First-principles data

r2SCAN+U predicts that CuAu2F8 in P2_1/c has a field gradient Vzz (Cu) of -26.1 ×10²¹ V/m², a field gradient's asymmetry (Cu) of 0.21, a quadrupole coupling size (Cu) of 139 MHz and a highest NQR line (Cu) of 69.9 MHz. r2SCAN gives TiTa2Mn3 in P4/mmm a field gradient Vzz (Ti) of -0.56 ×10²¹ V/m², a field gradient's asymmetry (Ti) of 0.00, a quadrupole coupling size (Ti) of 3.37 MHz, a highest NQR line (Ti) of 0.722 MHz, a field gradient Vzz (Ta) of 2.08 ×10²¹ V/m² and a field gradient's asymmetry (Ta) of 0.00. r2SCAN gives Ca2Ir3PtGa4 in P-4m2 a field gradient Vzz (Ca) of 0.83 ×10²¹ V/m², a field gradient's asymmetry (Ca) of 0.57, a quadrupole coupling size (Ca) of 0.816 MHz and a highest NQR line (Ca) of 0.169 MHz. r2SCAN gives ZrTa3Ni2 in Fmm2 a field gradient Vzz (Zr) of -7.67 ×10²¹ V/m², a field gradient's asymmetry (Zr) of 0.68, a quadrupole coupling size (Zr) of 32.7 MHz, a highest NQR line (Zr) of 9.11 MHz, a field gradient Vzz (Ni) of 2.91 ×10²¹ V/m² and a field gradient's asymmetry (Ni) of 0.31. r2SCAN predicts that lithium magnesium germanate in Pmn2_1 has a field gradient Vzz (Li) of -0.051 ×10²¹ V/m², a field gradient's asymmetry (Li) of 0.10, a quadrupole coupling size (Li) of 0.049 MHz, a highest NQR line (Li) of 0.025 MHz, a field gradient Vzz (Mg) of -1.01 ×10²¹ V/m² and a field gradient's asymmetry (Mg) of 0.44. r2SCAN predicts that ScAgAl2 in Pnma has a field gradient Vzz (Sc) of 0.98 ×10²¹ V/m², a field gradient's asymmetry (Sc) of 0.74, a quadrupole coupling size (Sc) of 5.24 MHz, a highest NQR line (Sc) of 1.06 MHz, a field gradient Vzz (Ag) of -1.43 ×10²¹ V/m² and a field gradient's asymmetry (Ag) of 0.70. r2SCAN gives Ti3PN in Cmcm a field gradient Vzz (P) of -1.36 ×10²¹ V/m², a field gradient's asymmetry (P) of 0.07, a field gradient Vzz (N) of -1.62 ×10²¹ V/m², a field gradient's asymmetry (N) of 0.72, a quadrupole coupling size (N) of 0.801 MHz and a highest NQR line (N) of 0.746 MHz. r2SCAN predicts that Ni5SnAs in P4/mmm has a field gradient Vzz (Sn) of -2.36 ×10²¹ V/m², a field gradient's asymmetry (Sn) of 0.00, a field gradient Vzz (As) of 4.77 ×10²¹ V/m², a field gradient's asymmetry (As) of 0.00, a quadrupole coupling size (As) of 35.9 MHz and a highest NQR line (As) of 17.9 MHz. r2SCAN predicts that Ni2PdGa in P4/mmm has a field gradient Vzz (Ni) of -1.17 ×10²¹ V/m², a field gradient's asymmetry (Ni) of 0.39, a quadrupole coupling size (Ni) of 4.59 MHz, a highest NQR line (Ni) of 2.35 MHz, a field gradient Vzz (Pd) of -7.02 ×10²¹ V/m² and a field gradient's asymmetry (Pd) of 0.00. r2SCAN gives Sr2Au2Zn in C2/m a field gradient Vzz (Zn) of 2.79 ×10²¹ V/m², a field gradient's asymmetry (Zn) of 0.65, a quadrupole coupling size (Zn) of 8.23 MHz and a highest NQR line (Zn) of 2.31 MHz. r2SCAN predicts that Cs3ZnH5 in I4/mcm has a field gradient Vzz (Zn) of -0.71 ×10²¹ V/m², a field gradient's asymmetry (Zn) of 0.00, a quadrupole coupling size (Zn) of 2.10 MHz and a highest NQR line (Zn) of 0.629 MHz. r2SCAN gives Ra3Co(CN)3 in P6_3/m a field gradient Vzz (Ra) of 25.5 ×10²¹ V/m², a field gradient's asymmetry (Ra) of 0.35, a field gradient Vzz (Co) of 1.19 ×10²¹ V/m², a field gradient's asymmetry (Co) of 0.00, a quadrupole coupling size (Co) of 12.0 MHz and a highest NQR line (Co) of 2.58 MHz.